DFT results

| formula | space group | method | result |
|---|---|---|---|
| RbSrDyCl₆ | P3̄1c, trigonal | r²SCAN+rVV10 | electron eff. mass (ab plane) 3.5 m_0; effective electron mass in the c direction 14 m_0 |
| MnGa₂I₂Br₆ | C2/m, monoclinic | r²SCAN+U+rVV10 | electron effective mass m_e* along the a direction 0.50 m_0; electron effective mass m_e* along the b direction 0.71 m_0; effective electron mass in the c direction 0.97 m_0 |